With r2SCAN+rVV10, we obtain for trigonal AcAgMgSb2 (01-12) (P3m1) an E_surf of 0.7 J/m². With r2SCAN meta-GGA, we obtain for cubic Mn2SiW (111) (Fm-3m) (non-spin-polarized) an E_surf of 3.6 J/m². With r2SCAN meta-GGA, we obtain for the (001) surface of CsLiMnS2 (I-4m2) (another cut) (remark: may be polar) an E_surf of 0.9 J/m². Calculations on tetragonal Fe3Ge4La2Rh (102) (P-4m2) with r2SCAN meta-GGA yield an E_surf of 1.2 J/m². Calculations on triclinic BiNbO6Re (001) (P-1) with r2SCAN meta-GGA (remark: may be polar) yield an E_surf of 1.3 J/m². Calculations on tetragonal cesium metaborate (100) (I4/mcm) with r2SCAN meta-GGA yield an E_surf of 0.2 J/m². Calculations on hexagonal As2Hf3Sb (20-21) (P6_3/mmc) with r2SCAN meta-GGA yield an E_surf of 1.1 J/m². Calculations on the (01-12) surface of BiMoO3 (R3c) with r2SCAN+rVV10 yield an E_surf of 1.0 J/m².